Simulation summary

formula, case, method, ⁶⁹Ga quadrupolar coupling constant CQ [MHz], net unpaired spin inside the atomic Voronoi polyhedron [electrons]
wurtzite GaN, "Mg–Li complex (Mg_Ga–Li_Ga), charge -1, spin 1, about Cs symmetry, nucleus: Ga with 4 N at 1.90 to 1.96 Å, 3.93 Å from the atom with the most spin, mean of 2 alike", r2SCAN on HSE06 geometries, 17.3, -0.007
monoclinic Ga2O3, "N–Li complex (N_O–Li_Ga), charge +2, spin 1/2, on the Ga site with 4 O at a mean 1.84 Å and the O site with 3 Ga at a mean 1.87 Å, about C1 symmetry, nucleus: Ga with 3 O at 1.80 to 1.86 Å and 1 N at 2.06 Å, 2.06 Å from the atom with the most spin", r2SCAN on HSE06 geometries, 61.9, 0.005